Q: What does scalar-relativistic PBE0 give for the isolated neutral Na–Br diatomic system (state: lowest found, energy reference: free atoms) (remark: not checked against measurements)?
A: The interaction energy (0.2 Å apart) is 7400.0 eV, the interaction energy (0.25 Å apart) is 4667.3 eV, the interaction energy (0.3 Å apart) is 3060.4 eV, the interaction energy (0.35 Å apart) is 2078.5 eV, the interaction energy (0.4 Å apart) is 1460.4 eV and the interaction energy (0.45 Å apart) is 1060.8 eV.

Q: What does harmonic transition-state theory on optB88-vdW//rev-vdW-DF2 give for Ni(CH3N(CH2)CH2CH2N(CH3)CH3)Cl2(ad) → NiCl2(ad) + CH3N(CH2)CH2CH2N(CH3)CH3(ad) on NiAl(110) (Al/Ni termination) (remark: the same calculation in rev-vdW-DF2 missed its lab check on barriers; the barrier may be far too high, as the path may not begin at the reactant's lowest pose)?
A: The log10 of the forward rate constant in s⁻¹ (200 °C) is 5.5, the log10 of the forward rate constant in s⁻¹ (300 °C) is 6.6, the log10 of the forward rate constant in s⁻¹ (400 °C) is 7.4 and the log10 of the backward rate constant in s⁻¹ (300 °C, per site at unit coverages) is 5.1.

Task: estimate the DD-PBE0 result for amorphous InGaZnO4 with one O atom replaced by N (O site originally coordinated by two Ga at 1.84 and 1.88 Å and one Zn at 2.03 Å) (remark: a learned potential made the glass; not checked against measurements, and a related check on crystals missed; a single hole may be bound too weakly; one site in one model).
Answer: effective correlation energy U -0.02 eV

Q: What does rev-vdW-DF2 on r2SCAN+rVV10 geometries give for one Nb atom on free-standing monolayer 1H-WS2 with two neighbouring empty S columns (remark: the same calculation in r2SCAN+rVV10 missed its lab check)?
A: The binding energy (at its deepest site, against the free atom, positive if bound) is 6.24 eV, the energy relative to the free atom (at the transition state for passing through) is -3.53 eV, the energy relative to an adatom on the pristine sheet (at its deepest site) is -3.82 eV and the energy relative to an adatom on the pristine sheet (at the transition state for passing through) is -1.11 eV.

Task: estimate the rev-vdW-DF2 result for SiH2F2 adsorbed on Mo(110) (remark: some starts fell apart, so it may be short-lived).
Answer: shortest bond from adsorbate F to surface Mo 2.48 Å, shortest bond from adsorbate Si to surface Mo 2.52 Å, shortest bond from adsorbate H to surface Mo 1.82 Å, longest F-Si bond length within the adsorbate 1.68 Å and longest Si-H bond length within the adsorbate 1.74 Å

Q: What does r²SCAN give for lutetium- and niobium-codoped Hf0.5Zr0.5O2, space group Pbcn (No. 60), cation-site fractions 12.5% Lu and 12.5% Nb (zero pressure, one Hf12Zr12Lu4Nb4O64 SQS) (remark: not checked against measurements)?
A: The shortest edge of the pseudocubic cell is 4.947 Å, the middle edge of the pseudocubic cell is 5.232 Å and the longest edge of the pseudocubic cell is 5.747 Å.

Task: estimate the DFT-LDA result for rutile-type TiO2 with 1 substitutional Ba on the Ti sublattice and 1 vacancy on the O sublattice per 16-formula-unit cell (most stable ordering identified (P1), optimized at zero stress, undistorted rutile axes labeled so that a ≤ b) (remark: the same calculation in r2SCAN+rVV10 missed its lab check; the rutile cell is partly reconstructed; the rutile cell can't hold a distortion that may lower it; the cell is polar, so this may be a frozen ferroelectric's response; undoped rutile TiO2 comes out much too soft).
Answer: soft-mode frequency along a 163 cm-1, soft-mode frequency along b 174 cm-1, soft-mode frequency along c 208 cm-1, soft-mode share of the ionic permittivity along a 0.11, soft-mode share of the ionic permittivity along b 0.08 and soft-mode share of the ionic permittivity along c 0.19

Task: estimate the ωB97M-V//r2SCAN+rVV10 result for TiCl4 adsorbed on bare monoclinic ZrO2(001) (coverage 0.93 per nm², intact) (remark: not checked against measurements; the surface is metastable, as it has a lower form; at best metastable, as a reacted form is lower in r2SCAN+rVV10).
Answer: adsorption energy (negative if bound) -3.26 eV

Q: What does transition-state theory on optB88-vdW//r2SCAN+rVV10 give for tetrakis(dimethylamido)hafnium adsorbed on a full inhibitor layer of benzenethiol (bound by PhSH + OH* → C6H5S* + H2O; 4.2 per nm²), less one molecule per cell, on amorphous HfO2 with 6.7 OH per 100 Å² of surface (1.19 nm² surface unit cell) (remark: not checked against measurements; one patch of a glass that a learned potential made; with estimated vibrations)?
A: The Arrhenius activation energy of molecular desorption (250 °C) is 1.04 eV, the log10 of the rate constant of molecular desorption in s⁻¹ (150 °C) is 6.7, the log10 of the rate constant of molecular desorption in s⁻¹ (250 °C) is 9.1 and the log10 of the rate constant of molecular desorption in s⁻¹ (350 °C) is 10.6.

Q: What does r2SCAN + SOC give for alpha-ThSi2-type LaGe2 (space group I41/amd) (r2SCAN structure)?
A: The mean Fermi velocity is 6.91 ×10⁵ m/s.

Q: What does r²SCAN give for an O atom (bonded to 3 In and 1 Zn at 2.00 to 2.19 Å) in amorphous InGaZnO_x (In/Ga/Zn molar ratio 3/1/2) (defect-free, melt-quenched sample 3) (remark: such values missed their lab check; a learned potential made the glass)?
A: The quadrupole coupling C_Q of ¹⁷O is -1.59 MHz and the field-gradient asymmetry η is 0.60.

Q: What does RPBE//rev-vdW-DF2 give for RuOF* dissociation to RuF* + O* at the (0001) surface of ruthenium (remark: this method puts whole depositions too far uphill)?
A: The reaction energy (each species adsorbed separately) is -0.69 eV.

Task: estimate the PBEsol + Boltzmann transport with a constant mean free path result for YNi12B6 (space group R-3m) (r2SCAN structure) (remark: not checked against measurements).
Answer: transverse orbital magnetoresistance Δρ/ρ (averaged over three axes, with field times mean free path at 100 T nm) 2.3 %, transverse orbital magnetoresistance Δρ/ρ (averaged over three axes, with field times mean free path at 1000 T nm) 51 %, longitudinal orbital magnetoresistance Δρ/ρ (averaged over three axes, with field times mean free path at 100 T nm) 1.1 % and longitudinal orbital magnetoresistance Δρ/ρ (averaged over three axes, with field times mean free path at 1000 T nm) 22 %

Task: estimate the harmonic transition-state theory on RPBE//rev-vdW-DF2 result for CH3CH2O* dissociation to CH3CHO* + H* at the (0001) surface of cobalt.
Answer: log10 of the forward rate constant in s⁻¹ (200 °C) 3.4, log10 of the forward rate constant in s⁻¹ (300 °C) 5.0, log10 of the forward rate constant in s⁻¹ (400 °C) 6.2 and log10 of the backward rate constant in s⁻¹ (300 °C, per site at unit coverages) 8.7

Task: estimate the r2SCAN + Kubo-Greenwood on PBEsol geometries result for chemical (antisite) disorder in VSi2 (space group #180) (long-range order parameter S = 0.90, with 1 fully ordered and 0 fully disordered, static lattice, directionally averaged) (remark: not checked against measurements; the host has few or slow carriers, so it may be off severalfold).
Answer: residual resistivity 152 μΩ cm

Q: What does transition-state theory on ωB97M-V//r2SCAN+rVV10 give for the reaction Mo(CO)6 → Mo(CO)5* + CO on Cl-terminated α-cristobalite SiO2(101) (4.9 Cl/nm²) (in-plane cell area 1.63 nm², pressure of the gas 10 Pa) (remark: r2SCAN+rVV10 missed its lab check on sticking probabilities)?
A: The log10 of the net rate per site in s⁻¹, ignoring competing reactions (150 °C) is -10.1, the log10 of the net rate per site in s⁻¹, ignoring competing reactions (250 °C) is -8.0, the log10 of the net rate per site in s⁻¹, ignoring competing reactions (350 °C) is -6.5 and the log10 of the net rate per site in s⁻¹, ignoring competing reactions (450 °C) is -5.4.

Q: What does scalar-relativistic r2SCAN give for an isolated pair of neutral K and V atoms (lowest electronic state found, positive if the V end is positive)?
A: The dipole moment (0.5 Å apart) is 2.45 D, the dipole moment (0.6 Å apart) is 2.33 D, the dipole moment (0.7 Å apart) is 2.15 D, the dipole moment (0.8 Å apart) is 1.19 D, the dipole moment (0.9 Å apart) is 1.18 D and the dipole moment (1 Å apart) is 0.36 D.

Q: What does r2SCAN-D4//rev-vdW-DF2 give for the solid-to-gas transition of W4Cl16S4 (2 formula units per primitive cell of the P21/c molecular crystal) (remark: the same calculation in rev-vdW-DF2 missed its lab check on differences between like compounds)?
A: The static sublimation energy (no vibrations) is 220.4 kJ/mol, the sublimation enthalpy at 298 K is 215.0 kJ/mol and the D4 dispersion part of the static sublimation energy is 147.2 kJ/mol.

Task: estimate the GGA-PBEsol result for m-Hf0.5Zr0.5O2 (space group P21/c) with substitutional La at 6.25% of cation sites and F at 3.12% of anion sites (zero pressure, one Hf15Zr15La2O62F2 SQS) (remark: not checked against measurements).
Answer: shortest edge of the pseudocubic cell 5.167 Å, middle edge of the pseudocubic cell 5.221 Å and longest edge of the pseudocubic cell 5.325 Å

Q: What does r²SCAN give for an In atom (bonded to 5 O; 3.76 Å from the defect) at interstitial H (charge -1; as a hydroxyl; nearest metals In at 2.7 Å, In at 2.7 Å, In at 2.9 Å, In at 3.0 Å and Ga at 3.0 Å) in amorphous InGaZnO_x (In/Ga/Zn molar ratio 3/1/1) (remark: such values missed their lab check, which had only other elements; a learned potential made the glass; metals trap two of the electrons, and in HSE06 such forms are almost never as stable as charge +1)?
A: The quadrupole coupling C_Q of ¹¹⁵In is -81 MHz and the field-gradient asymmetry η is 0.39.

Task: estimate the PBE0-D3(BJ)/SMD//B3LYP-D4 result for the aqueous cleavage of the Ge-Si bond of Ge(OSiH3)(SiH3)2-SiH3 (a cluster model of SiGe under its native oxide) by water (3 further explicit waters, in pure water, direct path with no adduct) (remark: this method missed its lab check).
Answer: Gibbs energy of the reactant complex relative to the separated reactants (25 °C) 18.7 kJ/mol, Gibbs energy of the transition state relative to the separated reactants (Ge-O forms, Ge-Si breaks and H transfer, 25 °C) 160.6 kJ/mol and Gibbs energy of the product complex relative to the separated reactants (25 °C) 16.9 kJ/mol

Task: estimate the r2SCAN-D4//PBE0-D3(BJ) result for the gas-phase reaction Te(NEtMe)2 → TeH(NEtMe) + MeN=CHMe (remark: not checked against measurements).
Answer: activation enthalpy at 298 K (one step) 153.0 kJ/mol

Q: What does LAK give for La7Pt3 (space group #186) (crystal structure from r2SCAN)?
A: The ballistic conductance per area (across the (0001) plane) is 0.262 ×10¹⁵ S/m², the ballistic conductance per area (across the (10-10) plane) is 0.209 ×10¹⁵ S/m², the ballistic conductance per area (across the (11-20) plane) is 0.213 ×10¹⁵ S/m² and the ballistic conductance per area (across the (10-11) plane) is 0.241 ×10¹⁵ S/m².

Task: estimate the harmonic transition-state theory on optB88-vdW//rev-vdW-DF2 result for the reaction SiFI3(a) → SiI3(a) + F(a) on RhSi(011) in the MnP structure with Si termination (axes b < a < c) (remark: the same calculation in rev-vdW-DF2 missed its lab check on barriers; the path may rise further; only an estimate, as no saddle converged; a reactant or product has no intact minimum; further bonds break past the saddle).
Answer: log10 of the forward rate constant in s⁻¹ (200 °C) 8.9, log10 of the forward rate constant in s⁻¹ (300 °C) 9.5, log10 of the forward rate constant in s⁻¹ (400 °C) 10.0 and log10 of the reaction probability per collision from the gas (300 °C) -0.1